Computed values

compound; space group; case; functional; remark; enthalpy relative to the C2/c phase [meV atom⁻¹]
AsS; P63/mmc; at 4.5 GPa; r2SCAN meta-GGA; doubtful: it includes the strain energy of another functional's geometry; 411.5